diamond cubic Si (Fd-3m), interstitial Hf, in its lowest form at each charge by HSE06 (remark: the spin is unsure) => Fermi level above E_V at which the stable charge state changes between +1 and 0, for a hydrostatic volume change of -1.5% 0.846 eV, Fermi level above E_V at which the stable charge state changes between +1 and 0, for a hydrostatic volume change of +1.5% 0.897 eV, charge transition level ε(+1/0) relative to the VBM at -2% biaxial strain in the (001) plane, most favorable defect orientation 0.684 eV, charge transition level ε(+1/0) relative to the VBM at +2% biaxial strain in the (001) plane, most favorable defect orientation 0.672 eV, defect level E(+1/0) − E_v in the most stable orientation, uniaxially stressed along [110] to -1% strain 0.779 eV, defect level E(+1/0) − E_v in the most stable orientation, uniaxially stressed along [110] to +1% strain 0.833 eV